Relaxed structures from a DFT study of these cases:
- an In dangling bond (backed by two P and one O) with added Cl near the interface of Al2O3 on In-terminated InP(001)
- an In dangling bond (backed by two P and one O) near the interface of Al2O3 on In-terminated InP(001)

They can include metastable forms and reference structures, such as a clean host or a free molecule. Learned potentials proposed many of the starting structures, and made any amorphous part.

A periodic cell (Al58ClHIn56O98P48, charge -2), relaxed in r2SCAN:
262
Lattice="11.8136 0 0 0 11.8136 0 0.3338 0.4991 31.6408" pbc="T T T"
In 0.448 0.16 0.014
O 7.913 10.861 0.071
In 9.035 3.107 0.208
In 11.47 6.314 0.207
In 2.747 3.419 0.34
In 6.094 0.058 0.403
In 2.918 9.117 1.011
In 8.89 9.234 0.968
P 4.415 4.944 1.601
P 7.373 1.842 1.696
P 1.46 1.749 1.808
P 10.258 4.711 1.776
P 7.182 7.608 1.805
P 1.296 7.482 1.877
P 10.598 10.841 1.863
P 4.518 10.715 2.024
In 5.8 3.393 3.07
In 8.902 0.36 3.206
In 11.796 3.25 3.225
In 8.731 6.203 3.228
In 2.94 6.096 3.287
In 11.803 9.185 3.326
In 2.925 0.4 3.36
In 5.964 9.118 3.421
P 4.48 1.87 4.728
P 7.306 4.704 4.725
P 10.285 7.658 4.725
P 10.305 1.831 4.762
P 1.434 4.686 4.79
P 4.351 7.674 4.786
P 1.507 10.633 4.802
P 7.442 10.705 4.771
In 11.788 0.316 6.195
In 5.922 0.353 6.199
In 2.954 3.251 6.23
In 8.81 3.279 6.212
In 5.872 6.203 6.204
In 11.776 6.208 6.204
In 8.864 9.166 6.212
In 2.951 9.166 6.282
P 1.469 1.768 7.699
P 7.374 1.798 7.732
P 4.419 4.73 7.718
P 10.299 4.743 7.702
P 1.443 7.677 7.713
P 7.365 7.689 7.683
P 10.337 10.638 7.7
P 4.448 10.672 7.7
In 11.792 3.254 9.142
In 2.945 0.298 9.172
In 8.859 0.298 9.163
In 5.9 3.273 9.192
In 2.933 6.202 9.161
In 8.84 6.226 9.166
In 5.899 9.166 9.155
In 11.794 9.16 9.177
P 10.343 1.769 10.648
P 1.438 4.742 10.635
P 4.434 7.662 10.635
P 7.386 10.624 10.642
P 4.421 1.78 10.653
P 7.384 4.754 10.667
P 10.333 7.673 10.667
P 1.454 10.639 10.653
In 5.932 0.313 12.101
In 11.798 0.291 12.148
In 2.912 3.259 12.079
In 8.884 3.275 12.099
In 5.913 6.217 12.148
In 2.915 9.113 12.067
In 8.843 9.139 12.119
In 11.803 6.196 12.157
P 4.419 10.589 13.479
P 1.449 1.82 13.595
P 7.418 1.811 13.569
P 4.392 4.717 13.567
P 7.434 7.644 13.649
P 1.468 7.689 13.632
P 10.289 10.62 13.611
P 10.353 4.691 13.651
In 2.98 0.283 14.913
In 5.839 3.206 15.011
In 5.931 9.216 14.983
In 8.875 0.35 15.081
In 2.932 6.158 15.073
In 11.706 9.093 15.093
In 11.818 3.246 15.183
In 8.903 6.139 15.168
P 4.59 1.509 16.443
P 4.576 7.604 16.45
P 1.375 10.753 16.379
P 7.243 10.807 16.481
P 7.313 4.614 16.57
P 1.501 4.744 16.633
P 10.422 1.664 16.687
P 10.456 7.518 16.707
In 2.885 9.079 17.45
In 8.785 9.16 17.545
In 3.015 2.986 17.653
In 8.663 2.941 17.98
In 6.287 6.458 17.989
In 0.348 0.41 18.235
O 1.435 7.878 18.381
In 5.995 0.348 18.459
In 0.267 6.137 18.5
O 7.262 8.14 18.601
O 1.516 2.027 18.794
O 7.777 1.404 19.132
O 4.431 3.285 19.158
Cl 9.61 4.909 19.219
O 2.613 10.107 19.318
O 8.603 10.24 19.393
O 3.452 5.994 19.672
O 4.262 0.644 19.752
Al 1.271 8.918 19.773
O 5.586 10.214 19.838
Al 7.109 9.3 19.941
O 0.813 4.609 19.954
Al 4.625 4.787 20.002
O 6.111 5.777 19.981
O 11.377 9.306 20.003
O 11.552 11.753 20.151
Al 1.129 2.913 20.254
Al 10.092 10.646 20.348
Al 3.927 10.8 20.318
Al 4.354 2.191 20.743
O 11.753 6.947 20.684
Al 7.958 1.387 20.948
O 11.391 2.46 20.962
O 6.235 2.127 21.106
Al 3.114 6.783 21.148
O 2.267 8.288 21.115
O 9.519 0.435 21.34
O 2.598 2.89 21.254
Al 0.481 5.488 21.43
O 7.153 8.215 21.389
Al 6.209 6.684 21.544
Al 10.94 8.328 21.529
O 4.757 3.976 21.588
O 8.519 3.032 21.673
O 9.549 9.559 21.655
Al 11.35 0.808 21.837
O 3.16 10.605 21.994
Al 10.25 3.255 22.099
Al 6.675 3.633 22.111
O 7.285 11.892 22.102
O 2.148 5.632 22.164
O 4.555 6.892 22.159
O 4.262 1.118 22.33
O 10.944 4.865 22.413
O 1.235 0.871 22.545
O 6.908 5.395 22.548
Al 3.069 4.038 22.606
O 9.838 7.366 22.639
Al 2.146 9.216 22.639
Al 8.442 8.546 22.698
O 0.327 9.043 22.69
Al 5.939 1.011 22.784
Al 8.927 11.46 23.002
Al 2.843 12.092 22.997
O 10.818 11.441 23.246
O 10.964 2.232 23.381
O 6.473 2.62 23.549
Al 10.239 5.998 23.649
O 1.593 3.694 23.763
O 2.871 8.069 23.805
O 4.145 4.704 23.88
O 8.497 9.946 23.886
Al 1.043 2 23.959
Al 3.797 6.52 23.984
O 7.574 7.658 24.02
Al 11.758 10.201 24.006
O 8.774 1.087 24.115
Al 7.218 5.964 24.239
O 1.777 10.308 24.249
O 8.917 5.137 24.393
O 2.779 1.215 24.529
O 6.111 12.184 24.547
O 11.714 6.326 24.595
Al 7.272 1.687 24.789
Al 1.169 5.061 24.889
O 5.281 6.779 24.899
Al 10.272 1.56 25.04
Al 2.391 8.949 25.271
Al 8.137 8.9 25.308
O 12.053 1.35 25.382
Al 5.026 4.545 25.407
O 6.776 4.706 25.399
O 2.611 5.902 25.408
O 10.977 9.511 25.42
O 6.322 9.505 25.58
O 9.433 7.524 25.735
Al 8.518 4.061 25.832
O 10.207 3.253 25.892
Al 11.36 7.726 25.883
Al 6.026 11.184 26.018
Al 3.667 1.374 26.062
O 4.611 2.928 26.12
Al 5.381 8.108 26.096
O 7.796 2.444 26.234
O 1.236 8.272 26.384
O 3.715 8.727 26.383
O 9.712 12.19 26.409
O 1.027 4.232 26.455
O 4.521 11.764 26.706
O 8.564 9.655 26.906
Al 10.246 10.457 26.908
Al 0.725 0.932 26.997
O 4.522 5.278 27.046
Al 11.373 3.555 27.221
Al 2.619 5.045 27.176
O 11.106 6.51 27.209
Al 9.34 6.593 27.232
O 6.588 7.394 27.233
O 12.047 11.125 27.239
O 2.367 1.415 27.297
O 6.895 12.029 27.348
O 8.729 4.96 27.361
Al 8.428 1.149 27.505
Al 2.583 8.049 27.774
Al 4.847 3.584 27.893
O 11.503 1.96 28.001
O 1.912 6.383 28.13
Al 5.616 6.252 28.289
Al 7.631 8.779 28.265
O 3.098 3.748 28.369
O 10.787 9.395 28.442
O 4.159 7.49 28.524
Al 5.36 12.092 28.515
O 4.881 2.007 28.611
O 8.829 2.529 28.647
O 6.28 4.506 28.57
Al 12.071 6.1 28.598
O 8.847 7.417 28.649
O 6.055 9.621 28.616
Al 8.038 4.1 28.803
O 11.664 4.39 28.805
Al 0.362 10.374 28.812
Al 3.052 1.892 28.941
O 1.959 9.492 28.862
O 9.181 11.976 28.94
O 3.667 11.893 29.311
Al 10.488 1.31 29.357
Al 5.162 8.48 29.596
Al 9.983 8.363 29.702
O 11.449 7.092 29.833
O 8.424 9.461 29.778
O 6.139 7.022 29.9
O 11.691 11.753 29.868
Al 2.999 10.462 29.969
Al 8.025 11.138 29.976
O 6.439 11.984 29.984
O 1.721 2.132 30.119
Al 0.556 3.474 30.187
O 8.438 4.718 30.386
O 10.898 2.475 30.736
O 4.139 9.324 30.717
H 4.215 3.069 30.935
O 1.238 4.751 31.192
O 2.068 10.841 31.403
O 10.338 8.451 31.457
In 7.019 6.063 31.58

A periodic cell (Al58ClHIn56O98P48, charge -1, net moment 1 μB), relaxed in r2SCAN:
262
Lattice="11.8136 0 0 0 11.8136 0 0.3338 0.4991 31.6408" pbc="T T T"
In 0.499 0.146 0.069
O 7.886 10.858 0.101
In 8.995 3.057 0.15
In 2.759 3.322 0.233
In 11.497 6.304 0.17
In 6.061 0.055 0.416
In 8.916 9.239 0.909
In 2.932 9.101 1.009
P 4.506 4.788 1.537
P 7.4 1.796 1.693
P 10.277 4.661 1.699
P 1.528 1.731 1.818
P 1.343 7.426 1.841
P 7.295 7.509 1.762
P 10.633 10.8 1.851
P 4.543 10.664 2.035
In 5.874 3.301 3.126
In 8.949 0.323 3.196
In 11.812 3.216 3.19
In 3.045 6.082 3.216
In 8.827 6.115 3.245
In 11.844 9.13 3.307
In 2.96 0.351 3.382
In 5.969 9.014 3.368
P 4.524 1.807 4.733
P 10.348 1.795 4.741
P 1.525 4.642 4.69
P 7.358 4.662 4.726
P 10.341 7.604 4.704
P 7.487 10.597 4.683
P 4.402 7.606 4.771
P 1.534 10.58 4.784
In 5.981 0.254 6.164
In 11.822 0.27 6.188
In 2.987 3.209 6.216
In 8.858 3.227 6.219
In 5.922 6.147 6.222
In 11.862 6.147 6.161
In 8.908 9.108 6.197
In 2.984 9.117 6.267
P 1.504 1.727 7.674
P 7.412 1.725 7.691
P 4.449 4.681 7.699
P 10.365 4.702 7.661
P 1.487 7.624 7.684
P 7.408 7.648 7.667
P 4.49 10.614 7.67
P 10.367 10.591 7.673
In 11.829 3.209 9.138
In 8.896 6.179 9.146
In 8.894 0.249 9.159
In 2.985 0.253 9.152
In 5.934 3.206 9.166
In 2.97 6.157 9.16
In 5.935 9.119 9.155
In 11.828 9.11 9.158
P 4.451 1.735 10.632
P 10.371 1.73 10.628
P 1.468 4.702 10.62
P 7.419 4.703 10.62
P 4.463 7.623 10.62
P 10.367 7.633 10.647
P 1.486 10.598 10.619
P 7.414 10.585 10.628
In 11.829 0.249 12.133
In 5.959 0.274 12.098
In 2.942 3.219 12.071
In 8.907 3.236 12.088
In 5.948 6.167 12.127
In 2.941 9.077 12.059
In 8.872 9.099 12.111
In 11.832 6.158 12.153
P 4.417 4.685 13.548
P 4.439 10.557 13.468
P 1.469 1.785 13.576
P 7.436 1.78 13.557
P 10.371 4.659 13.633
P 7.452 7.606 13.626
P 1.49 7.658 13.62
P 10.315 10.587 13.592
In 2.999 0.253 14.908
In 5.855 3.176 15.01
In 5.952 9.181 14.975
In 8.893 0.314 15.071
In 2.956 6.128 15.065
In 11.725 9.065 15.09
In 11.834 3.213 15.174
In 8.921 6.109 15.157
P 4.592 1.492 16.444
P 4.589 7.579 16.448
P 1.391 10.729 16.372
P 7.249 10.787 16.469
P 7.329 4.593 16.559
P 1.508 4.725 16.62
P 10.432 1.637 16.677
P 10.46 7.499 16.701
In 2.897 9.057 17.457
In 8.789 9.147 17.546
In 3.013 2.969 17.654
In 8.674 2.919 17.975
In 6.31 6.437 17.986
In 0.362 0.391 18.23
O 1.43 7.871 18.381
In 5.99 0.342 18.463
In 0.264 6.127 18.484
O 7.264 8.129 18.603
O 1.505 2.024 18.801
O 7.764 1.409 19.143
O 4.419 3.288 19.164
Cl 9.602 4.894 19.216
O 2.598 10.111 19.313
O 8.585 10.243 19.388
O 3.434 5.999 19.67
O 4.252 0.65 19.768
Al 1.253 8.92 19.764
O 5.568 10.21 19.836
Al 7.094 9.297 19.933
O 0.794 4.613 19.957
Al 4.609 4.794 19.999
O 6.098 5.78 19.985
O 11.359 9.314 19.994
O 11.534 11.76 20.148
Al 1.115 2.918 20.256
Al 10.072 10.652 20.341
Al 3.909 10.805 20.316
Al 4.34 2.2 20.749
O 11.736 6.959 20.687
Al 7.939 1.406 20.956
O 11.381 2.468 20.985
O 6.219 2.144 21.121
Al 3.094 6.794 21.14
O 2.251 8.301 21.112
O 9.502 0.45 21.342
O 2.582 2.9 21.259
Al 0.46 5.499 21.427
O 7.135 8.225 21.393
Al 6.191 6.695 21.542
Al 10.921 8.336 21.525
O 4.74 3.995 21.593
O 8.502 3.049 21.688
O 9.536 9.568 21.653
Al 11.337 0.806 21.819
O 3.136 10.628 21.994
Al 10.233 3.267 22.11
Al 6.662 3.656 22.116
O 7.273 11.925 22.131
O 2.128 5.648 22.166
O 4.534 6.905 22.155
O 4.245 1.145 22.352
O 10.922 4.882 22.419
O 1.209 0.892 22.557
Al 3.052 4.054 22.602
O 6.895 5.418 22.563
O 9.815 7.382 22.648
Al 2.127 9.235 22.631
Al 8.425 8.567 22.698
O 0.308 9.058 22.687
Al 5.923 1.044 22.801
Al 8.915 11.494 23.01
Al 2.821 12.115 23.002
O 10.805 11.467 23.243
O 10.936 2.284 23.424
O 6.459 2.657 23.564
Al 10.213 6.01 23.649
O 1.575 3.715 23.768
O 2.852 8.091 23.801
O 4.122 4.726 23.881
O 8.489 9.974 23.885
Al 1.002 2.029 23.958
Al 3.777 6.542 23.964
O 7.557 7.692 24.036
Al 11.74 10.221 23.993
O 8.766 1.104 24.148
Al 7.198 5.996 24.25
O 1.754 10.325 24.253
O 8.897 5.179 24.447
O 2.751 1.223 24.546
O 6.098 0.415 24.578
O 11.682 6.355 24.603
Al 7.267 1.726 24.798
Al 1.14 5.087 24.877
O 5.26 6.811 24.886
Al 10.24 1.617 25.079
Al 8.125 8.942 25.306
Al 2.367 8.964 25.265
O 12.025 1.414 25.409
Al 4.998 4.572 25.403
O 6.744 4.752 25.429
O 2.577 5.931 25.398
O 10.957 9.551 25.419
O 6.314 9.552 25.592
O 9.404 7.579 25.765
Al 8.471 4.114 25.897
Al 11.328 7.755 25.881
O 10.163 3.3 25.967
Al 6.038 11.231 26.049
Al 3.658 1.395 26.061
O 4.575 2.965 26.133
Al 5.368 8.146 26.062
O 7.769 2.486 26.248
O 1.209 8.303 26.394
O 3.696 8.739 26.382
O 9.693 0.45 26.478
O 1.001 4.264 26.459
O 4.528 11.804 26.737
O 8.549 9.713 26.908
Al 10.23 10.509 26.888
Al 0.722 0.962 26.994
O 4.472 5.318 27.033
Al 11.369 3.575 27.241
Al 2.589 5.072 27.152
O 11.067 6.523 27.204
Al 9.302 6.633 27.245
O 12.038 11.159 27.238
O 2.36 1.435 27.308
O 6.536 7.446 27.253
O 8.632 5.031 27.437
O 6.901 12.071 27.398
Al 8.392 1.269 27.58
Al 2.568 8.07 27.762
Al 4.794 3.63 27.898
O 11.507 1.979 28.042
O 1.898 6.408 28.12
Al 5.535 6.314 28.281
Al 7.628 8.846 28.263
O 3.051 3.78 28.379
O 10.784 9.418 28.422
Al 5.358 12.145 28.526
O 4.865 2.055 28.619
O 6.15 4.608 28.645
Al 12.058 6.119 28.567
O 4.127 7.531 28.557
O 6.059 9.68 28.63
O 8.569 2.657 28.749
O 8.819 7.464 28.666
O 11.641 4.416 28.823
Al 0.384 10.358 28.776
Al 3.044 1.91 28.941
Al 7.881 4.235 28.902
O 1.974 9.511 28.864
O 9.194 12.101 29.022
O 3.662 11.933 29.333
Al 10.631 1.218 29.415
Al 5.149 8.547 29.58
Al 9.989 8.395 29.683
O 11.448 7.106 29.811
O 8.448 9.532 29.772
O 6.109 7.089 29.927
O 11.771 11.706 29.896
Al 2.999 10.495 29.976
Al 8.023 11.203 29.991
O 6.426 12.024 30.008
O 1.723 2.146 30.143
Al 0.554 3.488 30.177
O 8.147 4.828 30.59
O 10.902 2.473 30.729
O 4.151 9.369 30.723
H 4.274 2.985 30.886
O 1.269 4.742 31.188
O 10.364 8.453 31.434
O 2.095 10.841 31.435
In 6.818 6.204 31.637

A periodic cell (Al58ClHIn56O98P48, charge +1, net moment 1 μB), relaxed in r2SCAN:
262
Lattice="11.8136 0 0 0 11.8136 0 0.3338 0.4991 31.6408" pbc="T T T"
In 6.455 5.693 0.003
In 0.495 0.148 0.056
In 8.986 3.041 0.144
O 7.865 10.86 0.101
In 2.746 3.286 0.206
In 11.524 6.266 0.158
In 6.042 0.051 0.409
In 8.895 9.217 0.847
In 2.918 9.091 0.99
P 4.504 4.74 1.535
P 7.4 1.774 1.695
P 10.281 4.636 1.694
P 1.53 1.709 1.82
P 1.353 7.401 1.837
P 7.301 7.478 1.752
P 10.621 10.764 1.826
P 4.54 10.638 2.032
In 5.877 3.266 3.129
In 8.949 0.287 3.176
In 11.8 3.182 3.181
In 3.053 6.057 3.203
In 8.833 6.085 3.234
In 5.96 8.976 3.349
In 11.832 9.098 3.283
In 2.955 0.316 3.377
P 4.522 1.768 4.732
P 10.345 1.752 4.737
P 1.529 4.606 4.674
P 7.364 4.63 4.724
P 10.344 7.57 4.698
P 7.486 10.556 4.668
P 4.406 7.567 4.77
P 1.526 10.538 4.776
In 11.864 6.103 6.147
In 5.98 0.207 6.153
In 11.818 0.226 6.182
In 2.982 3.169 6.208
In 8.856 3.183 6.213
In 5.923 6.105 6.22
In 8.905 9.069 6.186
In 2.975 9.071 6.257
P 1.502 1.682 7.667
P 7.411 1.676 7.686
P 4.446 4.635 7.695
P 10.37 4.655 7.654
P 1.486 7.571 7.682
P 7.411 7.605 7.663
P 10.365 10.543 7.671
P 4.487 10.565 7.661
In 2.983 0.203 9.144
In 11.828 3.158 9.137
In 8.9 6.131 9.139
In 8.89 0.196 9.16
In 5.927 3.152 9.161
In 2.966 6.101 9.164
In 11.818 9.049 9.155
In 5.932 9.07 9.151
P 4.445 1.681 10.63
P 10.373 1.673 10.623
P 1.47 4.641 10.628
P 7.417 4.653 10.604
P 4.463 7.568 10.615
P 1.491 10.53 10.603
P 7.407 10.531 10.628
P 10.36 7.578 10.657
In 5.948 0.215 12.104
In 2.935 3.147 12.088
In 8.899 3.179 12.079
In 5.955 6.115 12.119
In 2.945 9.022 12.062
In 8.855 9.043 12.124
In 11.832 11.985 12.117
In 11.83 6.093 12.159
P 7.425 1.726 13.543
P 4.432 4.626 13.535
P 4.441 10.491 13.48
P 1.48 1.675 13.572
P 10.365 4.591 13.623
P 1.49 7.603 13.616
P 7.421 7.562 13.642
P 10.294 10.547 13.582
In 5.866 3.124 15.014
In 3.003 6.098 15.045
In 5.932 9.137 15.036
In 2.992 11.961 14.955
In 8.918 0.315 15.093
In 11.747 3.022 15.142
In 8.89 6.035 15.132
In 11.699 9.011 15.063
P 4.631 1.401 16.433
P 1.585 4.511 16.447
P 1.374 10.617 16.398
P 4.554 7.543 16.515
P 7.289 10.737 16.477
P 7.325 4.546 16.57
P 10.442 7.433 16.64
P 10.503 1.465 16.72
In 2.819 8.943 17.61
In 8.848 9.117 17.602
In 3.068 2.857 17.681
In 8.747 2.826 17.877
In 6.34 6.422 18.001
In 0.29 5.824 18.159
O 1.321 7.677 18.404
In 6.047 0.309 18.463
O 7.29 8.118 18.624
In 1.064 11.729 18.688
O 1.562 1.937 18.848
O 7.771 1.421 19.127
Cl 9.708 4.868 19.074
O 4.449 3.321 19.152
O 2.678 10.326 19.222
O 8.587 10.256 19.407
O 3.495 6.055 19.653
O 4.325 0.703 19.759
O 5.612 10.246 19.821
O 0.801 4.648 19.907
Al 0.853 8.331 19.926
Al 7.114 9.305 19.944
Al 4.637 4.821 19.996
O 6.144 5.784 19.997
O 11.169 9.241 19.977
Al 1.132 2.927 20.243
Al 3.978 10.864 20.329
O 11.634 11.668 20.314
Al 10.056 10.707 20.374
Al 4.383 2.241 20.76
Al 7.962 1.442 20.949
O 11.784 7.07 20.865
O 11.408 2.489 20.974
O 2.275 8.346 21.014
O 6.25 2.183 21.121
Al 3.145 6.834 21.132
O 2.601 2.94 21.242
O 9.533 0.501 21.319
Al 0.487 5.514 21.411
O 7.135 8.259 21.414
O 4.759 4.024 21.589
Al 6.215 6.712 21.552
O 8.527 3.092 21.663
Al 10.808 8.431 21.654
O 9.479 9.698 21.755
Al 11.363 0.843 21.876
O 3.173 10.659 21.974
Al 10.254 3.292 22.095
Al 6.697 3.687 22.12
O 2.157 5.673 22.117
O 7.295 11.95 22.115
O 4.564 6.947 22.157
O 4.269 1.164 22.346
O 10.915 4.93 22.373
O 1.243 0.928 22.577
Al 3.069 4.088 22.595
O 6.918 5.448 22.576
Al 2.132 9.279 22.564
O 9.745 7.434 22.684
O 0.306 9.149 22.661
Al 5.949 1.071 22.805
Al 8.351 8.634 22.765
Al 8.925 11.499 23.013
Al 2.847 12.132 23.024
O 10.807 11.523 23.29
O 10.961 2.311 23.405
O 6.483 2.685 23.562
Al 10.211 6.036 23.638
O 2.833 8.115 23.744
O 1.58 3.764 23.751
O 4.13 4.761 23.874
Al 1.043 2.069 23.971
Al 3.779 6.576 23.971
O 8.451 10.024 23.952
Al 11.775 10.29 24.015
O 8.776 1.141 24.131
O 7.524 7.73 24.083
O 1.792 10.375 24.224
Al 7.206 6.023 24.269
O 2.777 1.272 24.55
O 8.907 5.21 24.451
O 6.113 0.442 24.576
O 11.684 6.391 24.576
Al 7.284 1.754 24.803
Al 1.143 5.128 24.874
O 5.254 6.829 24.903
Al 10.255 1.632 25.064
Al 2.379 8.988 25.225
O 12.043 1.448 25.406
Al 5.007 4.611 25.401
O 6.755 4.777 25.439
O 2.582 5.972 25.385
Al 8.117 8.972 25.362
O 10.97 9.585 25.411
O 6.315 9.582 25.635
O 9.408 7.615 25.778
Al 8.485 4.135 25.901
Al 11.332 7.792 25.875
O 10.175 3.322 25.953
Al 3.671 1.434 26.072
O 4.582 3.004 26.134
Al 5.377 8.166 26.08
Al 6.044 11.267 26.052
O 7.779 2.51 26.258
O 3.701 8.77 26.346
O 1.221 8.336 26.361
O 9.701 0.476 26.471
O 1.012 4.297 26.451
O 4.537 11.841 26.745
O 8.569 9.739 26.949
Al 10.242 10.537 26.893
Al 0.729 0.993 26.996
O 4.478 5.349 27.035
Al 2.601 5.102 27.147
Al 11.376 3.601 27.231
O 11.084 6.546 27.188
Al 9.319 6.651 27.25
O 12.042 11.189 27.233
O 2.366 1.466 27.312
O 6.565 7.466 27.261
O 8.653 5.046 27.445
O 6.906 12.1 27.403
Al 8.402 1.289 27.58
Al 2.583 8.11 27.734
Al 4.799 3.664 27.896
O 11.514 2.009 28.043
O 1.921 6.447 28.104
Al 5.55 6.337 28.275
Al 7.671 8.853 28.3
O 3.055 3.813 28.383
O 10.813 9.426 28.421
Al 12.082 6.144 28.546
O 4.157 7.582 28.52
Al 5.365 12.192 28.526
O 4.869 2.093 28.621
O 6.163 4.63 28.639
O 8.849 7.468 28.687
O 6.127 9.694 28.695
O 8.596 2.675 28.764
O 11.653 4.444 28.814
O 1.995 9.544 28.842
Al 0.401 10.383 28.767
Al 3.051 1.94 28.942
Al 7.89 4.25 28.905
O 9.193 12.108 29.016
O 3.674 11.965 29.341
Al 10.622 1.241 29.404
Al 5.166 8.563 29.588
Al 10.038 8.393 29.69
O 11.493 7.121 29.805
O 8.507 9.539 29.815
O 6.094 7.085 29.944
O 11.774 11.732 29.885
Al 3.012 10.518 29.966
Al 8.015 11.206 29.98
O 6.432 12.061 30.005
O 1.734 2.176 30.155
Al 0.548 3.504 30.165
O 8.121 4.828 30.615
O 10.902 2.487 30.726
O 4.153 9.383 30.718
H 4.298 2.967 30.892
O 1.265 4.747 31.197
O 2.093 10.845 31.424
O 10.386 8.408 31.451
